PBEsol predicts that Te (Pm-3m) (at 4 GPa) has a lattice constant a of 3.083 Å, a density of 7.228 g/cm³, a mean distance to the nearest neighbour of 3.083 Å, a shortest distance from Te to its first shell of neighbours of 3.083 Å, a longest distance from Te to its first shell of neighbours of 3.083 Å and a change in volume of -5.669 %. When Te (hcp) at ambient pressure is measured, the density is 6240 kg/m³.